Simulation summary

HfAuCd₂ (space group F4̄3m, no. 216); vdW-DF3-opt2; K_0 115 GPa
InGa₂Al₃P₆ (space group Pmm2, no. 25); PET-OMAD-S (machine-learned potential); K_0 78 GPa
LaCoNiP2 (space group I-4m2); DFT (PBEsol); K_0 116 GPa
Ta₂W₅ (space group R3̄m, no. 166); PET-MAD-S 1.6 (machine-learned potential); K_0 206 GPa
NaGeAs (space group R3m); DFT (PBEsol); K_0 37 GPa
BaScTe3 (space group C2/m); DFT (r2SCAN) (remark: doubtful: it relaxed to a cell whose proportions differ from the given one's by over 8%); K_0 24 GPa
CaCu₂SiS₄ (space group I4̄2m, no. 121); DFT (LDA); K_0 75 GPa
Ta₂NbMo₅ (space group C2/m, no. 12); DFT (PBEsol); K_0 249 GPa
Au₃GeS₄ (space group I4̄2m, no. 121); hybrid DFT (HSE06); K_0 76 GPa
Ga₄In (space group C2/m, no. 12); DFT (r2SCAN); K_0 47 GPa
Nd6IrO12 (space group R-3); SevenNet-0 (machine-learned potential); K_0 116 GPa
Ca₂HfZrO₆ (space group C2/m, no. 12); HISS+SOC; K_0 154 GPa
IrNi4 (space group I4/m); PET-OMat-S (machine-learned potential); K_0 221 GPa
CdHg4SeS2Te2 (space group Cm); Stillinger-Weber (force field); K_0 53 GPa
MnRhTe (space group F4̄3m, no. 216); DFT (PBEsol); K_0 128 GPa
HfPtSSe₃ (space group P3m1, no. 156); rVV10; K_0 40 GPa